Formula	Theory	Remark	Thermochemical threshold energy at 0 K [eV]
gas-phase dissociative ionization e⁻ + AlCpCl2 → AlCl2⁺ + Cp + 2 e⁻	CCSD(T)//ωB97X-D3(BJ)	not checked against measurements	11.25